compound & system & theory & remark & result \\
\hline
clean (0001) surface of β-Si$_3$N$_4$ & surface Si atom (bonded to 3 N, and to C of the adsorbate; 0.3 Å below the adsorbate-free surface's top heavy atom) beside intact adsorbed SiMe4, coverage 0.67 × 10¹⁴ cm⁻² & HSE06 ΔSCF on r2SCAN+rVV10 geometries & its lab check passed, but had no case like this; the surface is metastable, as it has a lower form; at best metastable, as a reacted form is lower & core-level Si 2p3/2 binding energy (from the vacuum level of the adsorbate-free surface, calibrated to one measured line) 106.89 eV; core-level Si 2p3/2 binding-energy shift (relative to the substrate's own line) 0.07 eV \\
bare Si(100), with buckled dimers (p(2×2)) & surface Si atom (bonded to 3 Si, and to N of the adsorbate; 0.4 Å below the adsorbate-free surface's top heavy atom; one of 2 alike) beside intact adsorbed Hf(NEtMe)4, coverage 0.42 per nm² & HSE06 ΔSCF on r2SCAN+rVV10 geometries & its lab check passed, but had no case like this & core-level Si 2p3/2 binding energy (from the vacuum level of the adsorbate-free surface, calibrated to one measured line) 104.76 eV; core-level Si 2p3/2 binding-energy shift (relative to the substrate's own line) 0.46 eV \\
dimer-reconstructed Si$_{0.5}$Ge$_{0.5}$(100) bearing OH on Si and H on Ge in all dimers, in an alternating left-right pattern along the row & surface Si atom (bonded to O, Si and Ge, and to C of the adsorbate; 1.4 Å below the adsorbate-free surface's top heavy atom) beside reacted ZnEt2 (split into C2H5Zn (on Ge and O) and C2H5 (on Si)), coverage 0.82 × 10¹⁴ cm⁻² & PBEsol ΔSCF on r2SCAN+rVV10 geometries & its lab check passed, but had no case like this; one random arrangement of the alloy; other products may be lower & core-level Si 2p3/2 binding energy (from the vacuum level of the adsorbate-free surface, calibrated to one measured line) 104.77 eV; core-level Si 2p3/2 binding-energy shift (relative to the substrate's own line) 1.01 eV \\
dried amorphous SiO2, with strained, exposed Si and 1.4 free OH per nm² & surface Si atom (bonded to 4 O, and to N of the adsorbate; 1.4 Å below the adsorbate-free surface's top heavy atom) beside intact adsorbed SiH(NMe2)3, coverage 0.69 per nm² & r2SCAN ΔSCF on r2SCAN+rVV10 geometries & its lab check passed, but had no case like this; one small patch, and a learned potential made the glass; the surface is metastable, as it has a lower form; at best metastable, as a reacted form is lower & core-level Si 2p3/2 binding energy (from the vacuum level of the adsorbate-free surface, calibrated to one measured line) 109.12 eV; core-level Si 2p3/2 binding-energy shift (relative to the substrate's own line) 0.31 eV; initial-state part of the Si 2p3/2 shift (relative to the substrate's own line) 0.75 eV; final-state (screening) part of the Si 2p3/2 shift (relative to the substrate's own line) -0.44 eV \\